Calculated properties

AlCu2Ni2 (space group I4/mmm) was studied in PBEsol, where its density equals 8.018 g/cm³, its mean distance to the nearest neighbour equals 2.432 Å, its lattice constant a equals 2.800 Å, its lattice constant c equals 14.34 Å and its mean distance from the Ni site to its 8 nearest neighbours equals 2.448 Å.

Within r²SCAN+D3(BJ), Ga2Te2Se (space group Cm) is found to have a density of 5.281 g/cm³, a mean distance to the nearest neighbour of 2.537 Å, a lattice constant a of 14.62 Å, a lattice constant b of 3.914 Å, a lattice constant c of 10.54 Å and a β of the conventional cell of 99.05 °.

Al4In2N3P3 (space group Cm) was studied in HSE06, where its density equals 3.972 g/cm³, its mean distance to the nearest neighbour equals 2.059 Å, its lattice constant a equals 18.82 Å, its lattice constant b equals 3.621 Å, its lattice constant c equals 5.797 Å and its β of the conventional cell equals 90.59 °.

Na6S2Se (space group I4/mmm) was studied in r2SCAN, where its density equals 2.162 g/cm³, its mean distance to the nearest neighbour equals 2.846 Å, its lattice constant a equals 4.666 Å, its lattice constant c equals 19.83 Å and its mean distance from the Na site to its first shell of neighbours equals 3.086 Å.

Ag2PtCu2Al3 (space group Cmm2) was studied in PBEsol, where its density equals 8.871 g/cm³, its mean distance to the nearest neighbour equals 2.601 Å, its lattice constant a equals 5.737 Å, its lattice constant b equals 7.190 Å, its lattice constant c equals 5.617 Å and its mean distance from the Ag site to its 12 nearest neighbours equals 2.744 Å.

Zn5MgNi (space group P4/mmm) was studied in r2SCAN, where its density equals 6.425 g/cm³, its mean distance to the nearest neighbour equals 2.520 Å, its lattice constant a equals 4.106 Å, its lattice constant c equals 6.283 Å and its mean distance from the Mg site to its 12 nearest neighbours equals 2.815 Å.

Experiment gives SnSr2S4 (orthorhombic) a density of 3.66 g/cm³ (calculated from larger X-ray cell). Within r2SCAN, SnSr2S4 (space group P21/m) is found to have a density of 3.671 g/cm³, a mean distance to the nearest neighbour of 2.556 Å, a lattice constant a of 7.000 Å, a lattice constant b of 6.948 Å, a lattice constant c of 8.243 Å and a β of the conventional cell of 107.7 °.

Within PBEsol, ZnSr2Ge3 (space group Cm) is found to have a density of 5.515 g/cm³, a mean distance to the nearest neighbour of 2.749 Å, a lattice constant a of 10.84 Å, a lattice constant b of 4.394 Å, a lattice constant c of 7.281 Å and a β of the conventional cell of 127.2 °.